First-principles data

formula & space group & theory & bulk modulus [GPa] \\
\hline
tetragonal ordered K0.5Rb0.5LiTe & P4mm, no. 99 & PET-OMat-S (machine-learned potential) & 19 \\